{"compound": "Sc(MeCp)3 adsorbed on α-cristobalite SiO2(101) with 4.9 single silanols per nm²", "system": "0.61 intact molecules per nm²", "method": "r2SCAN+rVV10", "remark": "partly dissociated, with a bond stretched by over 18%", "vacuum level shift ΔE_vac due to adsorption [eV]": -0.10}
{"compound": "OH adsorbed on Si(111), with one OH on each top Si atom", "system": "coverage 0.87 per nm², intact", "method": "r2SCAN+rVV10", "remark": "an idealized termination; a bond of the surface opens", "vacuum level shift ΔE_vac due to adsorption [eV]": 0.21, "absolute Hirshfeld spin moment of the adsorbate [Bohr magnetons]": 0.01}